Task: estimate the r²SCAN result for the (11-20) surface of FePd in R-3m (9.5 Å film).
Answer: density of states within about 0.2 eV of the Fermi energy 0.737 states/eV per atom, spin polarization near the Fermi level -62.62 % and highest spin magnetic moment among all atomic sites 3.218 μ_B

Q: What does LDA give for trigonal B2NP in P3m1 (remark: doubtful: it includes the strain energy of another functional's geometry)?
A: The E_f is -0.47 eV atom⁻¹.

Task: estimate the MACE-MPA-0 (machine-learned potential) result for tetragonal Al2NP(100) in P-4m2 (5.3 Å film).
Answer: γ_surf 1.18 J/m2

Task: estimate the PBE0@PBE result for tetragonal Li3Cl2I(110) in I4/mmm (13.7 Å film).
Answer: computed min. direct gap 6.575 eV

Task: estimate the GGA-PBE result for the (001) surface of CdHfO3 in C2/m (7.1 Å film).
Answer: EA 3.51 eV

Task: estimate the r2SCAN+rVV10 result for a neutral H interstitial in Ge3SiO8 in C2/m (36-atom cell, from the pure elements) (remark: doubtful: it includes the strain energy of another functional's geometry).
Answer: energy of formation 2.87 eV

Task: estimate the HSE06@PBE result for a two-dimensional crystal of monoclinic Hf2ZrSSe5 in Cm (2 layers).
Answer: EA 4.67 eV

Task: estimate the GGA-PBE result for tetragonal ordered Zr0.5Ti0.5O2(100) in I-4m2 (7.8 Å film) (remark: doubtful: it includes the strain energy of another functional's geometry).
Answer: γ_surf 0.62 J/m2

Task: estimate the GGA-PBE result for rhombohedral TiNb3Li4 in R-3m (under -1% of biaxial strain in the (111) plane).
Answer: density of states within about 0.4 eV of the Fermi energy 0.635 states/eV per atom

Task: estimate the HSE06@PBE result for trigonal K2PtC2(11-20) in P-3m1 (7.6 Å film).
Answer: EA 2.21 eV

Q: What does LDA give for orthorhombic Mg5ZnCdSe7 in Imm2?
A: The E_f is -0.98 eV atom⁻¹.

Q: What does GGA-PBEsol give for Sb substituting for In (site 2 of 2) in InGa2N3 in P3m1 (1 in 6)?
A: The lattice parameter a is 3.281 angstrom, the c-axis lattice parameter is 16.46 angstrom, the average nearest-neighbor distance at the 4-coordinate dopant site is 2.183 angstrom and the volumetric strain based on volume per atom is 0.792 %.

Task: estimate the SevenNet-l3i5 (machine-learned potential) result for tetragonal Co2NiSi6(100) in I4/mmm (5.6 Å film).
Answer: γ_surf 1.56 J/m2

Q: What does PBE+D3(BJ) give for orthorhombic Na2Au3(100) in Immm (7.1 Å film) (remark: doubtful: it includes the strain energy of another functional's geometry)?
A: The γ_surf is 0.92 J/m2.

Q: What does PBEsol+D3(BJ) give for a sheet of α-SnO in P4/nmm (1 layer)?
A: The IP is 5.45 eV.
Measurements on SnO (P4/nmm) find an ionisation energy of 4.65 eV (film, p-type, measured in air, photoelectron spectroscopy in air).

Task: estimate the GGA-PBE result for Ca3ZnCu2O6 in P2/m.
Answer: lattice parameter a 5.040 angstrom, unit cell dimension b 3.925 angstrom, c-axis lattice parameter 7.489 angstrom and angle β between the conventional lattice vectors a and c 97.97 deg

Task: estimate the GGA-PBE result for hexagonal AlB2(11-20) in P6/mmm (10.5 Å film).
Answer: computed electronic band gap 0.00 eV

Task: estimate the LDA result for orthorhombic TaNb2CN2 in Immm.
Answer: average volume per atom 10.5 Å3/atom

Task: estimate the GGA-PBE result for Pt_Li (site 1 of 2) in rhombohedral Li2TaNbO6 in R3 (1 in 8).
Answer: lattice parameter a 5.274 angstrom, c-axis lattice parameter 14.64 angstrom, average nearest-neighbor distance at the 6-coordinate dopant site 2.302 angstrom and volumetric strain based on volume per atom 2.247 %

Q: What does GGA-PBEsol give for 6H-ZnS(10-10) in P63mc (7.6 Å film)?
A: The IP is 5.12 eV.
In the lab, ZnS (phase not stated) shows an ionisation energy of 7.5 eV.

Task: estimate the HSE06@PBE result for monoclinic ordered W0.5Mo0.5O3 in P21/m.
Answer: computed width of the largest electronic gap close to E_F 2.633 eV and computed HOMO-LUMO energy gap ΔE_HL 2.633 eV

Task: estimate the LDA result for a two-dimensional crystal of trigonal VTeSe in P3m1 (2 layers).
Answer: net magnetization 0.16 μ_B/atom

Task: estimate the HSE06@PBE result for monoclinic HfO2(010) (7.8 Å film).
Answer: IP 5.00 eV

Q: What does MACE-MPA-0 (machine-learned potential) give for wurtzite AlSb(11-20) (8.7 Å film)?
A: The γ_surf is 0.47 J/m2.

Task: estimate the LDA result for cubic Mn2IrGe in F-43m.
Answer: net magnetization 0.75 μ_B/atom

Task: estimate the HSE06@PBE result for CuPt-ordered InP0.5As0.5(11-20) in R3m (8.5 Å film).
Answer: computed min. direct gap 1.653 eV

Q: What does revPBE give for hexagonal GaVC2(11-20) in P63mc (6.6 Å film)?
A: The EA is 3.46 eV.

Task: estimate the LDA result for hexagonal MoN in P63/mmc.
Answer: density of states within about 0.4 eV of the Fermi energy 0.396 states/eV per atom

Q: What does rVV10 give for a sheet of HfTaSe2Te2 in Pm (2 layers) (remark: doubtful)?
A: The work function is 4.80 eV.

Task: estimate the HSE result for CdHgSe2 in P3m1.
Answer: computed min. direct gap 0.509 eV

Task: estimate the rev-vdW-DF2 result for the (100) surface of WPtPd in Imm2 (4.1 Å film).
Answer: work function 5.12 eV

Q: What does SevenNet-0 (machine-learned potential) give for monoclinic PdIr3Co6 in Pm?
A: The Hill-averaged shear modulus G_H is 68.32 GPa, the E_VRH is 185.6 GPa, the largest normal-mode wavenumber at the simulation cell's Brillouin-zone center is 273.4 1/cm and the enthalpy of mixing ΔH_mix from the R-3m end members Ir2Co3 and Pd2Co3 is 13.40 meV per atom.